First-principles data

## GaAgTi (Amm2, No. 38)
DFT-PBEsol results
remark: doubtful: the average over energy may be far from the value at the Fermi level itself, and can even change the other way
mean density of states in a window of roughly ±0.4 eV centred on EF: 0.765 states/eV per atom

## SnAlMo₆ (Pm3̄, No. 200)
TM results
mean density of states in a window of roughly ±0.4 eV centred on EF: 0.506 states/eV per atom
enthalpy of mixing ΔH_mix from the Pm3̄n end members Mo₃Sn and Mo₃Al: 6.080 meV atom⁻¹

## NbWRu6Si4 (I4/mmm)
DFT-r2SCAN results
mean density of states in a window of roughly ±0.4 eV centred on EF: 0.464 states/eV per atom
shear modulus (VRH average): 123.2 GPa
modulus of elasticity (Hill average): 322.9 GPa
max. Γ phonon freq. (computed cell): 423.6 cm-1
enthalpy of mixing ΔH_mix from the P4/mmm end members WRu₃Si₂ and NbRu₃Si₂: -1.132 meV atom⁻¹
Hill-averaged Poisson ratio: 0.310

## 9R-BaRuO3 (R-3m), +1.6% uniaxial strain along [0001]
DFT (LDA) results
mean density of states in a window of roughly ±0.4 eV centred on EF: 0.572 states/eV per atom
total energy per atom referenced to zero strain: 2.171 meV atom⁻¹
axial stress under uniaxial loading (tensile positive): 3.579 GPa

## ZnPt₃VNb (I4/mmm, No. 139)
DFT-HSE06 results
mean density of states in a window of roughly ±0.4 eV centred on EF: 0.359 states/eV per atom
enthalpy of mixing ΔH_mix from the P4/mmm end members V₂Pt₃Zn and Nb₂Pt₃Zn: -6.198 meV atom⁻¹

## Al₈Pt₃Ni (Pm3̄m, No. 221)
DFT-r2SCAN results
remark: doubtful
mean density of states in a window of roughly ±0.4 eV centred on EF: 0.340 states/eV per atom

## Zn₂RhLa₃ (P4/mmm, No. 123)
DFT-PBEsol results
mean density of states in a window of roughly ±0.4 eV centred on EF: 0.890 states/eV per atom
max. Γ phonon freq. (computed cell): 132.7 cm-1

## PtCuRh₄Sc₂B₂ (I4/mmm, No. 139)
DFT (LDA) results
mean density of states in a window of roughly ±0.4 eV centred on EF: 0.373 states/eV per atom

## Li₄W₅Ta (Cmmm, No. 65)
DFT-r2SCAN results
mean density of states in a window of roughly ±0.4 eV centred on EF: 0.865 states/eV per atom
max. Γ phonon freq. (computed cell): 424.8 cm-1

## ZrHfCoFeMn₂Si₄ (P2, No. 3)
AM05 results
mean density of states in a window of roughly ±0.4 eV centred on EF: 0.743 states/eV per atom
spin polarisation of the electronic states near the Fermi level: -31.93 %
maximum site-projected spin moment: 2.116 μB

## SnLuO₂ (C2/m, No. 12)
rVV10 results
mean density of states in a window of roughly ±0.4 eV centred on EF: 0.134 states/eV per atom

## Hf₆Te₃Se (Amm2, No. 38)
SCAN+rVV10 results
mean density of states in a window of roughly ±0.4 eV centred on EF: 0.479 states/eV per atom
enthalpy of mixing ΔH_mix from the I4/mmm end members Hf₃Te₂ and Hf₃Se₂: 8.284 meV atom⁻¹

## Zn₄AgInY₆ (I4/mmm, No. 139)
DFT-HSE06 results
mean density of states in a window of roughly ±0.4 eV centred on EF: 0.597 states/eV per atom

## anti-CdI2-type Ti₂O
DFT (LDA) results
mean density of states in a window of roughly ±0.4 eV centred on EF: 0.429 states/eV per atom

## In₆N₃PAs₂ (P31m, No. 157)
DFT-PBEsol results
mean density of states in a window of roughly ±0.4 eV centred on EF: 0.155 states/eV per atom

## SnTe₂ (P2₁/c, No. 14)
DFT (LDA) results
mean density of states in a window of roughly ±0.4 eV centred on EF: 0.217 states/eV per atom

## Zn₂Mg₃ (Immm, No. 71)
rMS-RPBEl results
mean density of states in a window of roughly ±0.4 eV centred on EF: 0.330 states/eV per atom

## Nb₄TaTiN₆ (P6̄m2, No. 187)
DFT (LDA) results
mean density of states in a window of roughly ±0.4 eV centred on EF: 0.286 states/eV per atom

## MgLaY (I4mm), +1.12% shear strain between [110] and [001]
HSE12 results
mean density of states in a window of roughly ±0.4 eV centred on EF: 0.911 states/eV per atom
total energy per atom referenced to zero strain: 0.406 meV atom⁻¹
shearing stress: 0.373 GPa

## ZrS (Cmcm, No. 63)
DFT-HSE06 results
mean density of states in a window of roughly ±0.4 eV centred on EF: 0.289 states/eV per atom
max. Γ phonon freq. (computed cell): 350.5 cm-1

## Co₂WMo₅ (P4̄m2, No. 115)
DFT-r2SCAN results
mean density of states in a window of roughly ±0.4 eV centred on EF: 0.811 states/eV per atom
spin polarisation of the electronic states near the Fermi level: -19.97 %
max. Γ phonon freq. (computed cell): 287.8 cm-1
maximum site-projected spin moment: 1.683 μB
enthalpy of mixing ΔH_mix from the Pm3̄n end members Mo₃Co and W₃Co: -1.68 meV atom⁻¹

## In₂Rh (I4/mcm, No. 140)
DFT-r2SCAN results
remark: doubtful
mean density of states in a window of roughly ±0.4 eV centred on EF: 0.476 states/eV per atom
shear modulus (VRH average): 48.23 GPa
modulus of elasticity (Hill average): 125.9 GPa
c11: 144.3 GPa
c12: 82.52 GPa
c13: 76.39 GPa

## CdPtBa (Cmcm, No. 63)
BEEF-vdW results
mean density of states in a window of roughly ±0.4 eV centred on EF: 0.441 states/eV per atom

## Nb₂CrTaV₂C₆ (C2, No. 5)
DFT-r2SCAN results
remark: not the ground state; doubtful
mean density of states in a window of roughly ±0.4 eV centred on EF: 0.410 states/eV per atom
spin polarisation of the electronic states near the Fermi level: 9.26 %
maximum site-projected spin moment: 2.235 μB